First-principles data

formula; symmetry; theory; remark; ratio of bulk to shear moduli (K/G); longitudinal sound velocity [km s⁻¹]; speed of sound (transverse waves) [km s⁻¹]; mean sound velocity vm [km s⁻¹]; characteristic Debye temperature Θ [K]; lower limit of lattice thermal conductivity [W/m·K]
CGe2V2Y2; #139; r²SCAN; metallic, and in good metals electrons carry most of the heat; 1.34; 6.05; 3.70; 4.08; 467; 1.1
MgS6Y5; #12; r²SCAN; metallic, and in good metals electrons carry most of the heat; 1.90; 6.03; 3.35; 3.74; 406; 0.94
Rh3Pd2B2; C2/m; r²SCAN; metallic, and in good metals electrons carry most of the heat; 3.15; 5.38; 2.54; 2.86; 371; 1.1
Fe5VZr4; #123; r²SCAN; metallic, and in good metals electrons carry most of the heat; 2.11; 5.08; 2.73; 3.05; 362; 0.93
Au4CaSn12; #204; r²SCAN; metallic, and in good metals electrons carry most of the heat; 3.55; 3.35; 1.52; 1.71; 171; 0.40
Ta2NiSe4S2; C2/m; r2SCAN+rVV10; metallic, and in good metals electrons carry most of the heat; 1.94; 3.25; 1.80; 2.00; 217; 0.51
BaNi9As5; P63/mmc; r²SCAN; metallic, and in good metals electrons carry most of the heat; 2.43; 5.33; 2.75; 3.08; 376; 1.0
Al4CoRh5; #123; r²SCAN; metallic, and in good metals electrons carry most of the heat; 1.89; 6.51; 3.62; 4.04; 509; 1.4
IrAu8; I4/mmm; r²SCAN; metallic, and in good metals electrons carry most of the heat; 9.97; 3.18; 0.95; 1.08; 125; 0.43
Al3Ba2MgSn4; #115; r²SCAN; metallic, and in good metals electrons carry most of the heat; 2.01; 3.88; 2.12; 2.37; 232; 0.49
Al2Pt2Y; #139; r²SCAN; metallic, and in good metals electrons carry most of the heat; 4.76; 4.26; 1.73; 1.95; 220; 0.61
Ir2Sc7Te2; #44; r²SCAN; metallic, and in good metals electrons carry most of the heat; 2.40; 4.50; 2.33; 2.61; 277; 0.65